{"compound": "In4Au2Pd", "space_group": "R-3m", "method": "PBEsol", "volume per atom [Å³ per atom]": 21.9}
{"compound": "AlFe2Hf", "space_group": "Fm-3m", "system": "+1% uniaxial strain parallel to [110]", "method": "r2SCAN", "volume per atom [Å³ per atom]": 14.5}
{"compound": "YNiAl4Sn2", "space_group": "R-3m", "method": "r2SCAN", "volume per atom [Å³ per atom]": 21.0}
{"compound": "NiCoNb", "space_group": "Cmcm", "method": "r2SCAN", "volume per atom [Å³ per atom]": 12.8}
{"compound": "Y4CGa2", "space_group": "I4/mmm", "method": "r2SCAN", "volume per atom [Å³ per atom]": 24.1}
{"compound": "GeCu3O4", "space_group": "Pc", "method": "PBEsol", "volume per atom [Å³ per atom]": 11.8}
{"compound": "TiMg6O8", "space_group": "Fm-3m", "system": "+1% uniaxial strain parallel to [001]", "method": "CAM-B3LYP", "volume per atom [Å³ per atom]": 9.9}
{"compound": "BiIn3Au2Pd10", "space_group": "Pmmm", "method": "r2SCAN", "volume per atom [Å³ per atom]": 16.7}